According to PBE, CaPPb₂Sb in P3m1, #156 (using the CaCd₂PSb cell parameters) has a D(E) averaged from about 0.2 eV below to about 0.2 eV above EF of 0.353 states/eV per atom.
At the r2SCAN level, Se₄TaV in P6̄m2, #187 (+0.8% (0001) biaxial strain) shows a magnetization M of 0.16 μB per atom.